First-principles data

Q: What does HSE give for ScIn$_{3}$O$_{6}$ (Ia-3, #206)?
A: The formation energy per atom is -2.13 eV/atom.

Task: estimate the r²SCAN result for Ge$_{3}$N$_{4}$ (P31c, #159).
Answer: ρ$_{calc}$ 5.20 g/cm3, formation energy ΔE$_{cp}$ relative to the most competing phases -130 meV/atom and energy of cohesion 4.53 eV/atom
In experiments on it, the density is 5.25 g/cm³ (α).

Q: What does r²SCAN give for La$_{16}$CuIr$_{7}$O$_{48}$ (P-1, #2)?
A: The formation energy per atom is -2.42 eV/atom.

Q: What does r2SCAN+rVV10 give for Ca$_{3}$In$_{2}$S$_{4}$ (P-3m1, #164)?
A: The formation energy per atom is -1.76 eV/atom.

Q: What does r²SCAN give for a (110)-oriented C11b NbSi$_{2}$ surface?
A: The work function φ is 3.89 eV.
In experiments on NbSi2 (P6222), the work function is 4.2 eV.

Task: estimate the r²SCAN result for Zr$_{2}$NiSi$_{4}$Te$_{2}$ (I4/mmm, #139).
Answer: formation energy per atom -0.71 eV/atom

Task: estimate the r2SCAN+U result for a neutral O vacancy in YBi7W2Te2O24 (P1) (O-rich).
Answer: formation enthalpy 1.46 eV

Q: What does r²SCAN give for a (001)-oriented Li$_{4}$Zr$_{9}$N$_{12}$ surface (C2/m, #12)?
A: The γ$_{surf}$ is 0.65 J/m2.

Task: estimate the r²SCAN result for Mo$_{2}$SiSe$_{4}$S$_{2}$ (P2$_{1}$/c, #14).
Answer: elastic shear modulus 14 GPa and Young's modulus 35 GPa

Task: estimate the r²SCAN result for a (001)-oriented Al$_{5}$Si$_{18}$C$_{20}$PN$_{4}$ surface (Pm, #6) (remark: may be polar).
Answer: γ$_{surf}$ 3.50 J/m2

Task: estimate the evGW0 from r2SCAN result for VAsO$_{4}$ (P2$_{1}$3, #198).
Answer: minimum vertical QP gap in eigenvalue-only self-consistent GW with fixed W (evGW0) 5.57 eV

Q: What does r²SCAN give for NbRh$_{5}$P (P4/mmm, #123)?
A: The elastic shear modulus is 120 GPa and the Young's modulus is 312 GPa.

Task: estimate the r²SCAN result for BaSr8Mo3O18 (P1).
Answer: net magnetization 0.00 μB per atom

Task: estimate the r2SCAN+rVV10 result for KW$_{3}$Te$_{3}$ (P6$_{3}$/m, #176).
Answer: elastic shear modulus 24 GPa and Young's modulus 59 GPa

Task: estimate the r2SCAN+U ΔSCF, scaled to measurement result for BaLuGaO$_{2}$S$_{2}$ (Pnma, #62).
Answer: predicted lowest Ce³⁺ 4f → 5d excitation energy 2.50 eV

Task: estimate the HSE result for Lu$_{3}$V$_{7}$SbSiO$_{24}$ (P1, #1) (remark: the magnetic order is undecided).
Answer: net magnetization 0.14 μB per atom